Computed values

InGaTe2 (I222) was studied in AM05 (remark: doubtful: the gap is so narrow that the bands may be crossed or inverted), where its computed smallest valence-to-conduction band gap at the same k-point equals 0.104 eV.
Within DFT-PBEsol, Ni2AgCu5 (C2/m) (under biaxial strain of -1% in the (010) plane) is found to have a unit-cell parameter a of 16.54 Å, a lattice parameter b of 2.593 Å, a length of lattice vector c of 4.357 Å, a D_calc of 9.683 g/cm3, a mean nearest-neighbour distance of 2.472 Å and a d_min(Cu–first shell) of 2.441 Å.
Within vdW-DF2, Hf2TiIrO8 (C2/m) (under biaxial strain of -1.5% in the (001) plane) is found to have a magnetization M of 0.08 Bohr magnetons per atom.
MnFeIn (Pnma) was studied in SevenNet-l3i5 (machine-learned potential) (remark: doubtful: it relaxed to a cell whose proportions differ from the given one's by over 8%), where its lowest Γ-point phonon frequency excluding acoustic modes (imaginary reported as negative) equals 44.50 cm⁻¹.
Within PBEsol+DMFT, VRu3 (Pm-3m) is found to have a largest long-lived d-shell local moment in the paramagnetic state of 0.138 μB, a maximum equal-time d-shell moment of 1.834 μB and a m*/m_band of 1.226.
Within DFT (r2SCAN), La2Rh4FeAs3 (P-4m2) is found to have a D(E) averaged from about 0.2 eV below to about 0.2 eV above EF of 0.546 states/eV per atom.
CsMgF3 (Pm-3m) (started as Pm-3m) was studied in DFT (r2SCAN), where its E_form equals -3.46 eV atom⁻¹.
AcFeO6I (P312) was studied in hybrid DFT (HSE06), where its max. atomic spin moment ms equals 4.111 μB.
Within hybrid DFT (HSE06), Ge2SiN4 (I-42d) (+2% strain applied along the [001] axis) is found to have a unit-cell parameter a of 6.660 Å, a length of lattice vector c of 6.723 Å, a D_calc of 5.109 g/cm3, a mean nearest-neighbour distance of 1.771 Å, a d_min(Ge–first shell) of 1.842 Å and a longest Ge bond length in the first coordination shell of 1.847 Å.
Within TM, Ni2Mn (P-3m1) (remark: not the ground state) is found to have a D(E) averaged from about 0.2 eV below to about 0.2 eV above EF of 1.294 states/eV per atom, an avg. Fermi velocity vF of 2.476 10⁵ m/s, a spin polarization near the Fermi level of -12.00 % and a max. atomic spin moment ms of 3.167 μB.
ScGaN2 (Cm) (at the lattice parameters of ScAlN2) was studied in DFT (LDA), where its directionally averaged hole effective mass (harmonic mean) equals 0.337 m_0.
Within hybrid DFT (HSE06), CoIrAg14 (Cmmm) (remark: doubtful: it includes the strain energy of another functional's geometry) is found to have an E_form of 0.14 eV atom⁻¹.
C34H28N4 (C2/m) (at 1.5 GPa) was studied in r2SCAN+D3(BJ), where its lowest Γ-point phonon frequency excluding acoustic modes (imaginary reported as negative) equals 28.26 cm⁻¹.
ScTa2Ga4 (I4/mmm) (under biaxial strain of +1.5% in the (001) plane) was studied in hybrid DFT (HSE06), where its mean atomic volume equals 17.6 Å^3/atom.
Within DFT (LDA), VSn3Se8 (P2/m) is found to have a magnetization M of 0.06 Bohr magnetons per atom.
Zr2NiGeSi (C2/m) (under biaxial strain of +2.4% in the (001) plane) was studied in SevenNet-l3i5 (machine-learned potential), where its mean atomic volume equals 17.0 Å^3/atom.
C16H24Cl4CuN2 (C2) was studied in TPSSh, where its magnetization M equals 0.02 Bohr magnetons per atom.
Within hybrid DFT (HSE06), Ba2FePbO6 (P4/mmm) is found to have a max. atomic spin moment ms of 3.633 μB.
TiFe3Al2 (P4/mmm) (under biaxial strain of -1.2% in the (001) plane) was studied in PBEsol+SOC, where its D(E) averaged from about 0.2 eV below to about 0.2 eV above EF equals 0.977 states/eV per atom, its max. atomic spin moment ms equals 0.930 μB and its maximum magnitude of the site-projected orbital moment equals 0.051 μB.
Y2Fe2O5 (P4_2/m) was studied in DFT-PBEsol, where its elastic stiffness constant C13 equals 100.4 GPa, its elastic stiffness constant C33 equals 354.8 GPa, its elastic stiffness constant C44 equals 46.77 GPa, its max. atomic spin moment ms equals 1.809 μB, its Poisson's ratio (Voigt–Reuss–Hill average) equals 0.323 and its speed of sound (longitudinal, polycrystalline) equals 6.591 km/s.
SnI2O3S2 (P3_121) was studied in rev-vdW-DF2, where its E_form equals -0.72 eV atom⁻¹.
Cs2PbO2 (P-1) was studied in DFT (r2SCAN), where its mean atomic volume equals 29.0 Å^3/atom.
Within DFT (LDA), Fe3Pt2Pd (P4/mmm) (spins 120° spiral) is found to have a D(E) averaged from about 0.4 eV below to about 0.4 eV above EF of 1.410 states/eV per atom, a max. atomic spin moment ms of 2.700 μB and an energy relative to the FM-initialized state of 168.2 meV per Fe atom.
Within DFT (LDA), hexagonal WO3 (P6/mmm) (+2% biaxial strain in the (11-20) plane, other dimensions held) is found to have an E_strain of 19.93 meV/atom and a mean in-plane stress (negative in compression) of 10.42 GPa.